Computed values

BLYP predicts that Al4N2PSb (No. 6) (+0.5% uniaxial strain along [001]) has a density of states within about 0.2 eV of the Fermi level of 0.117 states/eV per atom, an energy relative to the unstrained cell of 0.123 meV/atom and a uniaxial stress, positive in tension of 0.596 GPa.
r²SCAN predicts that BaLa3Pd (No. 221) has a density of states within about 0.2 eV of the Fermi level of 2.253 states/eV per atom, a Drude plasma energy (mean over directions) of 2.908 eV and a resistivity times mean free path, ρλ (mean over directions) of 12.70 10⁻¹⁶ Ω m².
BLYP predicts that AlNiP (No. 194) has a density of states within about 0.2 eV of the Fermi level of 0.461 states/eV per atom.
HSE predicts that B20 NiSi (No. 198) (remark: doubtful: the average over energy may be far from the value at the Fermi level itself, and can even change the other way) has a density of states within about 0.2 eV of the Fermi level of 0.249 states/eV per atom.
r²SCAN predicts that SrNiGa3 (No. 107) has a density of states within about 0.2 eV of the Fermi level of 0.464 states/eV per atom, a Drude plasma energy (mean over directions) of 5.540 eV, a Drude plasma energy (in the basal plane) of 5.731 eV, a Drude plasma energy (along c) of 5.139 eV, a resistivity times mean free path, ρλ (mean over directions) of 11.48 10⁻¹⁶ Ω m² and a resistivity times mean free path, ρλ (in the basal plane) of 10.52 10⁻¹⁶ Ω m².
WC gives Cu3Au-type Pt3Sn (-1% biaxial strain in the (001) plane) a density of states within about 0.2 eV of the Fermi level of 0.305 states/eV per atom and a mean Fermi velocity of 3.141 10⁵ m/s.
LDA predicts that ZrRhAg2 (No. 139) has a density of states within about 0.2 eV of the Fermi level of 0.257 states/eV per atom and a mean Fermi velocity of 6.367 10⁵ m/s.
LDA gives BaVNiSb2 (No. 119) a density of states within about 0.2 eV of the Fermi level of 0.634 states/eV per atom, a spin polarisation near the Fermi level of 58.28 % and a largest spin moment on one atom of 1.225 μB.